{"formula": "ScVSi4", "case": "(110) film, about 8 Å thick (on the ordered crystal's own axes), with Y for the outermost Sc", "xc": "DFT (LDA)", "remark": "doubtful: the cells may differ in a second way, such as a distortion that only some of them made, so their differences needn't come from the stated change", "work function [eV]": 4.17}
{"formula": "hexagonal Mg2Ni", "sg": "P6222", "xc": "RPBE", "remark": "doubtful: it includes the strain energy of another functional's geometry", "energy of formation [eV per atom]": -0.16, "observed": "formation enthalpy = -51.9 kJ/mol, or -0.179 eV/atom"}
{"formula": "Y2Sc2AlPN4", "sg": "Imm2", "case": "neutral vacant Y site (VY) (site 2 of 2), 30-atom cell", "xc": "LAK", "remark": "doubtful", "net spin moment of the cell [μB]": 0.956, "largest spin moment on one atom [μB]": 0.230}
{"formula": "6H-silicon carbide", "sg": "P63mc", "case": "P atom occupying a Si lattice site (PSi) (site 1 of 3), 16.7% P", "xc": "DFT-PBE", "lattice constant a [Å]": 3.096, "lattice constant c [Å]": 15.01, "mean distance from the doped site to its 4 nearest neighbours [Å]": 1.857, "change in volume per atom [%]": -1.108}
{"formula": "GeSiC2", "sg": "R3m", "case": "(11-20) surface, 9.5 Å film", "xc": "DFT-PBEsol", "mean distance to the nearest neighbour [Å]": 1.711, "distance between the film's outermost nuclei [Å]": 8.320, "shortest distance between two atoms [Å]": 1.343}
{"formula": "TaVO5", "sg": "P21/m", "case": "free-standing 2D crystal, 1 layer", "xc": "MACE-MPA-0+D3(BJ) (machine-learned potential)", "cleavage energy [J/m²]": 0.36}
{"formula": "NaBaIn3P4", "sg": "P-43m", "xc": "DFT-PBE", "volume [Å³ per atom]": 29.9}
{"formula": "Ga5P2As2Sb (100)", "sg": "Imm2", "case": "4.0 Å film", "xc": "DFT-PBE", "ionization potential [eV]": 4.66}
{"formula": "Pb2NiWO6", "sg": "Fm-3m", "xc": "DFT-r2SCAN", "energy of formation [eV per atom]": -1.72}
{"formula": "wurtzite InN", "sg": "P63mc", "xc": "PET-OMat-S (machine-learned potential)", "energy of formation [eV per atom]": 0.03, "observed": "formation enthalpy = -4.2 kcal/mol (298 K)"}
{"formula": "tin monoxide", "sg": "Pmn21", "case": "free-standing 2D crystal, 2 layers", "xc": "DFT (LDA)", "calculated smallest direct gap [eV]": 2.322, "observed": "bulk SnO (P4/nmm): smallest direct gap = 2.27 eV"}
{"formula": "antifluorite diiridium phosphide (111)", "case": "16.1 Å film", "xc": "DFT-PBE", "surface energy [J/m²]": 1.85}